Calculated properties

## Au2AgIn2Sn (P-4m2), -2.25% biaxial strain in the (001) plane, other dimensions held
PBEsol results
remark: doubtful
energy difference ΔE with respect to the unstrained lattice: 12.47 meV atom⁻¹

## TiGa (Pnma)
r²SCAN results
ΔE (vs. P4/mmm phase): 54.72 meV atom⁻¹

## ZrAgAl2 (P4/mmm)
PBEsol results
atomic volume: 17.3 Å³/atom

## ordered Hf$_{0.75}$Ti$_{0.25}$N (Cmmm, #65)
PBEsol results
electron-phonon coupling strength λ: 0.730
electronic mean free path at room temperature: 4.544 nm

## BaSr$_5$SPo$_3$Te$_2$ (Cm, #8)
GAM results
remark: doubtful
m$_e$*: 0.41 m0

## ThOHI (R$\bar{3}$m, #166)
LDA results
formation energy per atom: -2.43 eV/atom

## LaY$_2$Cu$_3$O$_6$ (C2/m, #12)
HSE06 results
formation energy per atom: -2.54 eV/atom

## CsRb$_3$Na$_4$Se$_2$Te$_2$ (I4mm, #107)
PBEsol results
directionally averaged hole effective mass (harmonic mean): 0.989 m0
G$_{Hill}$: 9.72 GPa
Hill-averaged Young's modulus: 24.83 GPa
highest zone-center phonon frequency of the computed cell: 202.8 1/cm
alloy formation enthalpy from the P4mm parent compounds Rb$_2$Na$_2$SeTe and Cs$_2$Na$_2$SeTe: 0.543 meV atom⁻¹
ν$_H$: 0.278

## Zr$_3$W$_3$Ge$_2$Si (P$\bar{6}$2m, #189)
HSE06 results
formation energy per atom: -0.51 eV/atom

## Ca$_2$LaS$_3$ (P$\bar{3}$m1, #164)
PET-OMat-S (machine-learned potential) results
atomic volume: 24.0 Å³/atom

## Cs$_2$CoS$_2$F (P$\bar{3}$m1, #164)
r²SCAN results
atomic volume: 22.1 Å³/atom

## Ti6Ni4InGa (I4/mmm)
WC results
electronic DOS in a window of about ±0.4 eV centered on the Fermi energy: 1.102 states/eV per atom